Computed values

MACE-MPA-0 (machine-learned potential) gives Co5CuSn2 in Pmm2 a volume of 13 A^3/atom.
TPSS predicts that Sr2ZnMoO6 in Fm-3m (at a pressure of 5 GPa) has a calculated direct band gap of 2.409 eV.